First-principles data

NaInNpBr6 [P-31c] / r2SCAN+U / cell volume per atom: 36.7 A^3/atom